Computed values

NiWSiO6 (P2) by r2SCAN+U → maximum magnetic moment on an individual atom 1.71 Bohr magnetons, magnetization 0.00 T, magnetic energy difference ΔE = E_other − EFM (lowest-energy other order) -6.4 meV per magnetic atom
Mn2Ni3Si3 (P21/m, No. 11) by r2SCAN meta-GGA → maximum magnetic moment on an individual atom 3.46 Bohr magnetons, magnetization 0.74 T, absolute value of the spin polarization at EF 13 %, magnetic energy difference ΔE = E_other − EFM (lowest-energy other order) 13 meV per magnetic atom
AgCu3MnTeO6 (C2, No. 5) by r2SCAN+U → maximum magnetic moment on an individual atom 4.28 Bohr magnetons, magnetization 0.00 T, magnetic energy difference ΔE = E_other − EFM (lowest-energy other order) -1.9 meV per magnetic atom
BeAl2VO6 (Pnma, No. 62) by r2SCAN+U (remark: the magnetic order is undecided) → maximum magnetic moment on an individual atom 0.79 Bohr magnetons, magnetization 0.13 T, magnetic energy difference ΔE = E_other − EFM (lowest-energy other order) 0.0 meV per magnetic atom
YNbCo (Pbcm, No. 57) by r2SCAN meta-GGA → maximum magnetic moment on an individual atom 0.95 Bohr magnetons, magnetization 0.00 T, absolute value of the spin polarization at EF 0.00 %, magnetic energy difference ΔE = E_other − EFM (lowest-energy other order) -15 meV per magnetic atom
InAlNbSe5 (P63mc) by r2SCAN+rVV10 (remark: the magnetic order is undecided) → maximum magnetic moment on an individual atom 0.74 Bohr magnetons, magnetization 0.06 T, absolute value of the spin polarization at EF 92 %, magnetic energy difference ΔE = E_other − EFM (lowest-energy other order) 0.0 meV per magnetic atom
In2VAsSe6 (P21/m, No. 11) by r2SCAN+rVV10 (remark: the magnetic order is undecided) → maximum magnetic moment on an individual atom 1.73 Bohr magnetons, magnetization 0.08 T, absolute value of the spin polarization at EF 58 %, magnetic energy difference ΔE = E_other − EFM (lowest-energy other order) 1 meV per magnetic atom
BiNbSbSe6 (C2, No. 5) by r2SCAN+rVV10 → maximum magnetic moment on an individual atom 0.52 Bohr magnetons, magnetization 0.00 T, absolute value of the spin polarization at EF 0.00 %, magnetic energy difference ΔE = E_other − EFM (lowest-energy other order) -5 meV per magnetic atom